With transition-state theory on r2SCAN+rVV10 (no better than guessing on published processes), we obtain for the initial uptake of HfCl4 after the inhibitor (dimethylamino)trimethylsilane (100 Pa; a layer with a one-molecule gap in each cell wherever it stays) on Si0.5Ge0.5(100)-(2×1), with one H on each dimer atom versus amorphous SiO2 with 4.1 OH per nm² (precursor pressure of 10 Pa) (remark: this method missed its lab check on sticking probabilities; first steps on ideal surfaces, not a film's selectivity; one patch of a glass that a learned potential made; the limits are for a further step that takes 1 s or no time; the slab has a lower form; this approach missed its lab check on selectivity; uptake on SiO2 may be too high) a lower limit of log10 of the uptake rate on H-terminated SiGe over that on SiO2 (150 °C) of -14.1, a lower limit of log10 of the uptake rate on H-terminated SiGe over that on SiO2 (250 °C) of -11.2, a upper limit of log10 of the uptake rate on H-terminated SiGe over that on SiO2 (150 °C) of -11.4 and a upper limit of log10 of the uptake rate on H-terminated SiGe over that on SiO2 (250 °C) of -9.3.